DFT results

* a free-standing (101) film of 8 cation layers cut from polar orthorhombic (Pca21) Hf0.5Zr0.5O2, polar axis c, Hf and Zr in alternate planes, with 5 H2O taken up on each face per 37 Å² cell: r2SCAN on r2SCAN+rVV10 geometries (remark: not checked against measurements; some molecules are loosely bound and turn easily; sensitive to the arrangement of H) vacuum level of the positively polarized surface relative to the negatively polarized surface -3.73 eV